Calculated properties

1. MnCd7SeTe7 [Pmm2, no. 25]: SevenNet-0 (machine-learned potential) B_0 35 GPa